With r²SCAN, we obtain for zirconium nickel phosphide (ZrNiP) (No. 187) a C11 of 359 GPa, a C12 of 153 GPa, a C13 of 107 GPa, a C33 of 248 GPa and a C44 of 108 GPa.